Simulation summary

Calculations on the aqueous conversion of [Co(C3H2O4)(OH)(H2O)3]⁻ (octahedral, quartet, ligand bound by 2 carboxyl O) to [Co(C3H2O4)(OH)(H2O)2]⁻ (trigonal bipyramidal, quartet, ligand bound by 2 carboxyl O) (balanced by liquid water; ligand, in any protonation state: malonate) with ωB97M-V/SMD//B3LYP-D4 with 12 explicit outer waters and a learned potential's vibrations (remark: not checked against measurements; unsure by about 10 kJ/mol) yield a ΔG⦵ at 25 °C of 3.0 kJ mol⁻¹. Calculations on the aqueous conversion of [Ga(C3H6NO2)(H2O)4]²⁺ (octahedral, singlet, ligand bound by 1 amine N and 1 carboxyl O) to [Ga(C3H7NO2)(OH)(H2O)3]²⁺ (octahedral, singlet, ligand bound by 2 carboxyl O, protonated at amine N) (balanced by liquid water; ligand, in any protonation state: L-alaninate) with r2SCAN-D4/SMD//B3LYP-D4 with no outer waters (remark: not checked against measurements) yield a ΔG⦵ at 25 °C of 11.7 kJ mol⁻¹.